First-principles data

Compound  System  Theory  Remark  Surface energy per unit area [J/m^2]
B2 IrAl(110) slab  16.9 Å film  r²SCAN  doubtful: it includes the strain energy of another functional's geometry  2.0